According to DFT (r2SCAN), Mo₂Zn (P3̄m1, #164) has an elastic constant (C11) of 356 GPa, an elastic constant (C12) of 167 GPa, an elastic constant (C13) of 126 GPa, an elastic constant (C33) of 369 GPa, an elastic constant (C44) of 63.2 GPa and an elastic constant (C14) of -41.8 GPa.

At the DFT (r2SCAN) level, CsSbBrF₃ (P1̄, #2) shows an elastic constant (C44) of 6.0 GPa, an elastic constant (C55) of 8.0 GPa, an elastic constant (C66) of 8.1 GPa, an elastic constant (C14) of 1.0 GPa, an elastic constant (C15) of -2.8 GPa and an elastic constant (C16) of -0.1 GPa.